Computed values

According to PET-OMat-S (machine-learned potential), AlGa₆P₆Sb (#160) has a volume of 22.0 Å³/atom.
According to MACE-MPA-0+D3(BJ) (machine-learned potential), Al₂Mg₂S₃Te₂ (#164) has a volume of 23.8 Å³/atom.
According to SevenNet-l3i5 (machine-learned potential), O₃SiSn (#63) has a volume of 12.1 Å³/atom.
According to DFT (r2SCAN), Au₂Mn (#139) has a density of states within about 0.2 eV of the Fermi level of 0.321 states/eV per atom, a mean Fermi velocity of 8.676 10⁵ m/s, a spin polarisation near the Fermi level of -13.20 %, a shear modulus (Hill average) of 33.89 GPa, a Young's modulus (Hill average) of 93.57 GPa and an elastic constant C11 of 139.2 GPa.
According to PET-OMat-S+D3(BJ) (machine-learned potential), PtS₆Sn₂ (#12) (-0.5% biaxial strain in the (001) plane) has a volume of 20.6 Å³/atom.
At the HSE12s level, Fe2Rh8Zn2SnPb3 (I4/mmm) (+0.8% uniaxial strain along [001]) shows a theoretical band gap of 0.00 eV.
According to hybrid DFT (HSE06), reidite (zirconium(IV) silicate) (-0.75% biaxial strain in the (110) plane) (remark: doubtful) has a mean electron effective mass of 3.71 m_e.
At the hybrid DFT (HSE06) level, AgCu₄Ga (#65) shows a formation energy of -0.02 eV/atom.
According to MACE-MPA-0+D3(BJ) (machine-learned potential), Cu₂GeO₄Sr (#154) has a bulk modulus of 75 GPa.
According to DFT-PBEsol, CoIrMo (#11) has a volume of 13.1 Å³/atom.
According to DFT-PBEsol, Ni3Sn (Fm-3m) (remark: doubtful: the cell is unstable against strain in DFT) has an elastic constant C11 of 175.7 GPa, an elastic constant C12 of 192.7 GPa and an elastic constant C44 of 112.7 GPa.
According to hybrid DFT (HSE06), Ge₂MnO₅ (#2) (on the lattice of HgGe2O5) has a theoretical band gap of 2.90 eV.
At the CHGNet 0.3.0 (machine-learned potential) level, ordered In₀.₇₅Al₀.₂₅Sb₀.₂₅P₀.₅As₀.₂₅ (#46) (+2% biaxial strain in the (001) plane) shows a volume of 27.5 Å³/atom.
According to DFT-PBEsol, CrSeBr (chromium selenide bromide) (#12) (spins parallel) has a net magnetic moment of 1.00 μB/atom.
According to r2SCAN+D3(BJ), Nb₃S₁₀V (#6) has a density of 3.449 g/cm³, a mean distance to the nearest neighbour of 2.240 Å, a lattice constant a of 7.805 Å, a lattice constant b of 4.650 Å, a lattice constant c of 8.630 Å and a β of the conventional cell of 91.40 °.
According to PET-OMAD-S+D3(BJ) (machine-learned potential), K3BiAs6Se12 (P-3) has a volume of 25.4 Å³/atom.